Computed values

formula & symmetry & system & theory & ⟨d(C–N)⟩ over 3 neighbours of the defect's second C atom [Å] & ⟨d(C–N)⟩ over 3 N neighbors of one of the defect's two C atoms [Å] \\
\hline
h-BN & P63/mmc & C on B's site next to C on B's site, at the measured lattice, charge +1, C2v symmetry & HSE06 & 1.392 & 1.392 \\